Calculated properties

Ga7AlN2Sb6 [R3m] by DFT (r2SCAN) → DOS near EF (about ±0.4 eV) 0.117 states/eV per atom
Ba4TiRu3O12 [R-3m] by DFT (r2SCAN) (remark: doubtful: the average over energy may be far from the value at the Fermi level itself, and can even change the other way) → DOS near EF (about ±0.4 eV) 0.296 states/eV per atom, spin polarisation near the Fermi level -51.69 %